First-principles data

The band of the rock of CH3 bonded to Si (the highest in wavenumber of 3 such; 3 modes per cell) at the reacting site before the step O-SiMe3* + HfCl4 → O-HfCl3* + SiMe3Cl (earlier: SiMe3(NMe2) binds at O-H and loses NMe2 as HNMe2) on (101) surface of α-cristobalite SiO2 with 4.9 Q³ silanols/nm² (cell covering 1.6 square nanometres) was studied in DFT (PBEsol) (remark: such values missed their lab check in r2SCAN+rVV10), where its intensity-weighted ⟨ν̃_harm⟩ equals 830 cm⁻¹.